* Al6Ga3Hf2Zr (No. 69): hybrid DFT (HSE06) V/N 17.3 Å³ per atom